Task: estimate the r²SCAN result for α-silicon nitride (space group P31c).
Answer: κ<sub>L</sub> along the highest-κ direction at 300 K (r2SCAN, BTE) 183.24 W/mK

Q: What does r²SCAN give for UBa<sub>2</sub>O<sub>5</sub> (space group C2/c)?
A: The κ<sub>L</sub> along the highest-κ direction at 300 K (r2SCAN, BTE) is 4.09 W/mK.

Q: What does r²SCAN give for stannite ZnCu<sub>2</sub>SiTe<sub>4</sub>?
A: The κ<sub>L</sub> along the highest-κ direction at 300 K (r2SCAN, BTE) is 9.25 W/mK and the κ<sub>L</sub>(isotopically pure)/κ<sub>L</sub>(natural) − 1 (r2SCAN, 300 K) is 2.6 %.

Q: What does r²SCAN give for SrAgO2 (space group C2/m)?
A: The κ<sub>L</sub> along the highest-κ direction at 300 K (r2SCAN, BTE) is 6.55 W/mK.

Task: estimate the r²SCAN result for InLuO<sub>3</sub> (space group P6<sub>3</sub>cm).
Answer: κ<sub>L</sub> along the highest-κ direction at 300 K (r2SCAN, BTE) 10.70 W/mK and κ<sub>L</sub>(isotopically pure)/κ<sub>L</sub>(natural) − 1 (r2SCAN, 300 K) 0.22 %

Task: estimate the r²SCAN result for CaMg2N2 (space group P-3m1).
Answer: κ<sub>L</sub> along the highest-κ direction at 300 K (r2SCAN, BTE) 16.31 W/mK

Task: estimate the r²SCAN+rVV10 result for ZnInAsTe (space group R3m).
Answer: κ<sub>L</sub> along the highest-κ direction at 300 K (r2SCAN, BTE) 13.13 W/mK

Task: estimate the r²SCAN result for wollastonite-type calcium metagermanate.
Answer: κ<sub>L</sub> along the highest-κ direction at 300 K (r2SCAN, BTE) 3.13 W/mK

Q: What does r²SCAN give for WMg<sub>2</sub>O<sub>5</sub> (space group Cmcm)?
A: The κ<sub>L</sub> along the highest-κ direction at 300 K (r2SCAN, BTE) is 5.19 W/mK.

Q: What does r²SCAN give for sodium hexafluoroaluminate (space group P2<sub>1</sub>/c)?
A: The κ<sub>L</sub> along the highest-κ direction at 300 K (r2SCAN, BTE) is 1.54 W/mK.

Task: estimate the r²SCAN result for aluminum arsenite (space group Pnma) (temperature: 300).
Answer: κ<sub>L</sub> along the highest-κ direction at 300 K (r2SCAN, BTE) 5.82 W/mK, isotope-pure κ<sub>ph</sub> at T = 300 K, averaged over directions (BTE, r2SCAN) 5.45 W/mK, fractional four-phonon contribution to the inverse lifetime of heat-carrying phonons at 300 K from Boltzmann transport theory at the r2SCAN level 6.7 %, mean free path above which phonons carry half of the heat at 300 K (Boltzmann transport, r²SCAN) 28.1 nm, BTE-calculated LTC along the a axis at 300 K using r2SCAN 5.54 W/mK and κ<sub>L</sub> along b at 300 K (r2SCAN, phonon BTE) 5.82 W/mK

Q: What does r²SCAN give for Al<sub>8</sub>SbAs<sub>7</sub> (space group F-43m)?
A: The κ<sub>L</sub> along the highest-κ direction at 300 K (r2SCAN, BTE) is 56.69 W/mK.

Task: estimate the r²SCAN result for CaGa<sub>9</sub>ZrO<sub>18</sub>B (space group P6<sub>3</sub>/m).
Answer: κ<sub>L</sub> along the highest-κ direction at 300 K (r2SCAN, BTE) 3.69 W/mK

Task: estimate the r²SCAN result for CuGaSiSe4 (space group I-4).
Answer: κ<sub>L</sub> along the highest-κ direction at 300 K (r2SCAN, BTE) 8.98 W/mK and κ<sub>L</sub>(isotopically pure)/κ<sub>L</sub>(natural) − 1 (r2SCAN, 300 K) 1.78 %

Task: estimate the r²SCAN result for ZrCdN<sub>2</sub> (space group P3m1).
Answer: κ<sub>L</sub> along the highest-κ direction at 300 K (r2SCAN, BTE) 7.75 W/mK

Task: estimate the r²SCAN result for ZnInON (space group Pmc21).
Answer: κ<sub>L</sub> along the highest-κ direction at 300 K (r2SCAN, BTE) 34.48 W/mK

Task: estimate the r²SCAN result for scheelite-type ZnCaF<sub>4</sub>.
Answer: κ<sub>L</sub> along the highest-κ direction at 300 K (r2SCAN, BTE) 2.34 W/mK

Task: estimate the r²SCAN+rVV10 result for ScPrS<sub>3</sub> (space group Pnma).
Answer: κ<sub>L</sub> along the highest-κ direction at 300 K (r2SCAN, BTE) 3.18 W/mK

Q: What does r²SCAN give for MoCa<sub>3</sub>O<sub>6</sub> (space group R-3)?
A: The κ<sub>L</sub> along the highest-κ direction at 300 K (r2SCAN, BTE) is 6.75 W/mK.

Task: estimate the r²SCAN result for Al<sub>2</sub>Ca<sub>4</sub>Si<sub>2</sub>O<sub>11</sub> (space group C2).
Answer: κ<sub>L</sub> along the highest-κ direction at 300 K (r2SCAN, BTE) 3.83 W/mK and κ<sub>L</sub>(isotopically pure)/κ<sub>L</sub>(natural) − 1 (r2SCAN, 300 K) 0.25 %

Task: estimate the r²SCAN result for Ga8BiAs7 (space group F-43m).
Answer: κ<sub>L</sub> along the highest-κ direction at 300 K (r2SCAN, BTE) 18.41 W/mK

Q: What does r²SCAN+rVV10 give for Mg<sub>2</sub>SeS (space group R3m)?
A: The κ<sub>L</sub> along the highest-κ direction at 300 K (r2SCAN, BTE) is 21.49 W/mK.

Q: What does r²SCAN give for Au<sub>2</sub>BaSiSe<sub>4</sub> (space group I222)?
A: The κ<sub>L</sub> along the highest-κ direction at 300 K (r2SCAN, BTE) is 1.35 W/mK.

Task: estimate the r²SCAN result for CaTiGeO5 (space group C2/c).
Answer: κ<sub>L</sub> along the highest-κ direction at 300 K (r2SCAN, BTE) 2.95 W/mK

Q: What does r²SCAN give for Mg<sub>2</sub>Ge<sub>3</sub>O<sub>8</sub> (space group C2/m) (temperature: 300)?
A: The κ<sub>L</sub> along the highest-κ direction at 300 K (r2SCAN, BTE) is 27.68 W/mK, the isotope-pure κ<sub>ph</sub> at T = 300 K, averaged over directions (BTE, r2SCAN) is 23.55 W/mK, the fractional four-phonon contribution to the inverse lifetime of heat-carrying phonons at 300 K from Boltzmann transport theory at the r2SCAN level is 2.1 %, the mean free path above which phonons carry half of the heat at 300 K (Boltzmann transport, r²SCAN) is 97.1 nm, the BTE-calculated LTC along the a axis at 300 K using r2SCAN is 21.18 W/mK and the κ<sub>L</sub> along b at 300 K (r2SCAN, phonon BTE) is 27.68 W/mK.

Task: estimate the r²SCAN result for BiScS3 (space group R3c).
Answer: κ<sub>L</sub> along the highest-κ direction at 300 K (r2SCAN, BTE) 2.58 W/mK

Q: What does r²SCAN give for ZnMg<sub>2</sub>BN<sub>3</sub> (space group P6<sub>3</sub>/mmc)?
A: The κ<sub>L</sub> along the highest-κ direction at 300 K (r2SCAN, BTE) is 38.89 W/mK.

Task: estimate the r²SCAN result for Pb<sub>4</sub>Rb<sub>2</sub>O<sub>7</sub> (space group P-1).
Answer: κ<sub>L</sub> along the highest-κ direction at 300 K (r2SCAN, BTE) 3.00 W/mK

Q: What does r²SCAN give for ZnCdS<sub>2</sub> (space group P-4m2)?
A: The κ<sub>L</sub> along the highest-κ direction at 300 K (r2SCAN, BTE) is 14.33 W/mK.

Task: estimate the r²SCAN result for BaInGeF (space group P3m1) (temperature: 300, grain: 20).
Answer: κ<sub>L</sub> along the highest-κ direction at 300 K (r2SCAN, BTE) 1.90 W/mK, isotope-pure κ<sub>ph</sub> at T = 300 K, averaged over directions (BTE, r2SCAN) 1.61 W/mK, fractional four-phonon contribution to the inverse lifetime of heat-carrying phonons at 300 K from Boltzmann transport theory at the r2SCAN level 26.0 %, mean free path above which phonons carry half of the heat at 300 K (Boltzmann transport, r²SCAN) 14.3 nm, BTE-calculated LTC along the a axis at 300 K using r2SCAN 1.90 W/mK and κ<sub>L</sub> along b at 300 K (r2SCAN, phonon BTE) 1.90 W/mK

Task: estimate the r²SCAN result for kesterite ZnAg<sub>2</sub>GeS<sub>4</sub>.
Answer: κ<sub>L</sub> along the highest-κ direction at 300 K (r2SCAN, BTE) 0.81 W/mK

Task: estimate the r²SCAN result for Ca<sub>2</sub>Ge<sub>3</sub>O<sub>8</sub> (space group C2/m) (temperature: 300).
Answer: κ<sub>L</sub> along the highest-κ direction at 300 K (r2SCAN, BTE) 9.88 W/mK, isotope-pure κ<sub>ph</sub> at T = 300 K, averaged over directions (BTE, r2SCAN) 7.57 W/mK, fractional four-phonon contribution to the inverse lifetime of heat-carrying phonons at 300 K from Boltzmann transport theory at the r2SCAN level 7.2 %, mean free path above which phonons carry half of the heat at 300 K (Boltzmann transport, r²SCAN) 42.5 nm, BTE-calculated LTC along the a axis at 300 K using r2SCAN 7.36 W/mK and κ<sub>L</sub> along b at 300 K (r2SCAN, phonon BTE) 6.04 W/mK